First-principles data

[HSE06] Nb3V2CN4 in P3m1: formation energy per atom = -1.02 eV per atom
[SG4] magnesium germanium phosphide in I-42d, No. 122: formation energy per atom = -0.25 eV per atom
[SOGGA] Ba4Pd2CuAuP4 in Imm2, No. 44: formation energy per atom = -0.90 eV per atom
[r2SCAN] Y3CuAl5 in P-62m, No. 189: formation energy per atom = -0.55 eV per atom
[HSE06+D3(BJ)] HfPt2S5Se in P3m1, No. 156: formation energy per atom = -0.92 eV per atom
[r2SCAN] Li2InAlS2Se2 in P1, No. 1: formation energy per atom = -1.24 eV per atom
[WC] LiNi2IO6 in R3 (remark: doubtful: it includes the strain energy of another functional's geometry): formation energy per atom = -0.64 eV per atom
[PET-OMat-S (machine-learned potential)] Cd5S4Se in Imm2, No. 44: formation energy per atom = -0.64 eV per atom
[BEEF-vdW] MgSc2SiO6 in R-3, No. 148: formation energy per atom = -3.09 eV per atom
[LDA] YAu4Ag2 in I4/mmm, No. 139: formation energy per atom = -0.39 eV per atom
[optB88-vdW] NaICl2 in P63/mmc, No. 194: formation energy per atom = -1.26 eV per atom
[PET-MAD-S 1.6+D3(BJ) (machine-learned potential)] SrMgF4 in I41/a: formation energy per atom = -4.03 eV per atom
[r2SCAN] Sr2AuAs in R-3m, No. 166: formation energy per atom = -1.08 eV per atom
[PBEsol] Mg2CdZn2Se5 in R3m, No. 160: formation energy per atom = -0.85 eV per atom
[WC] scheelite strontium tungstate (remark: doubtful: it includes the strain energy of another functional's geometry): formation energy per atom = -2.77 eV per atom [observed: formation enthalpy -2.879 eV/atom (298 K)]
[r2SCAN] BaPO3 in Fm-3m, No. 225: formation energy per atom = -2.05 eV per atom
[r2SCAN] Fr3CsPt2H4 in Amm2, No. 38: formation energy per atom = -0.35 eV per atom
[HSE06] Zn4SSeTe2 in I-42m, No. 121 (remark: doubtful: it includes the strain energy of another functional's geometry): formation energy per atom = -0.71 eV per atom
[PET-OMat-S (machine-learned potential)] Cu3SbS2Te2 in Cmm2: formation energy per atom = 0.00 eV per atom
[r2SCAN+D3(BJ)] AlVO4 in C2/m: formation energy per atom = -2.86 eV per atom
[SevenNet-0 (machine-learned potential)] Ba2Sr2As2O in I4/mmm, No. 139: formation energy per atom = -1.66 eV per atom
[SCAN] TaRuRhNi in Pmmm, No. 47 (remark: doubtful: it includes the strain energy of another functional's geometry): formation energy per atom = -0.43 eV per atom
[TM] CsRbSn2O3 in C2, No. 5 (remark: doubtful: it includes the strain energy of another functional's geometry): formation energy per atom = -1.54 eV per atom
[HSE06] Nb2Mn3Sn in R-3m, No. 166 (remark: doubtful): formation energy per atom = 0.16 eV per atom
[LDA] Be2PdO4 in Cmmm, No. 65: formation energy per atom = -1.56 eV per atom
[LAK] Zr2CoRh in P4/mmm, No. 123 (remark: doubtful: it includes the strain energy of another functional's geometry): formation energy per atom = -0.54 eV per atom
[MS1] HgPb4S5 in R-3m (remark: doubtful: it includes the strain energy of another functional's geometry): formation energy per atom = -0.36 eV per atom
[HSE06] Mg2Pd2Sn in Immm, No. 71: formation energy per atom = -0.66 eV per atom
[PET-OMAD-S (machine-learned potential)] Y3Ag2 in Cmmm, No. 65: formation energy per atom = -0.21 eV per atom
[LAK] Li2YScI8 in C2/m (remark: doubtful: it includes the strain energy of another functional's geometry): formation energy per atom = -1.61 eV per atom
[MACE-MPA-0 (machine-learned potential)] InB4As2P3 in R3m, No. 160 (remark: doubtful: it relaxed to a cell whose proportions differ from the given one's by over 8%): formation energy per atom = -0.02 eV per atom
[r2SCAN] MnPb4 in Im-3m, No. 229: formation energy per atom = 0.11 eV per atom